Simulation summary

With PBEsol, we obtain for CmSe2 (Fm-3m) a V/N of 25.7 A^3/atom.
Calculations on NaInAs (P-1, No. 2) with LDA yield a V/N of 24.3 A^3/atom.
Calculations on IrNi3Ge2Si2 (Pm, No. 6) (+1.2% uniaxial strain along [001]) with PET-OMat-S (machine-learned potential) yield a V/N of 13.6 A^3/atom.
With PET-OMat-S (machine-learned potential), we obtain for Co3PdNi4 (C2/m, No. 12) (at 10 GPa) a V/N of 10.8 A^3/atom.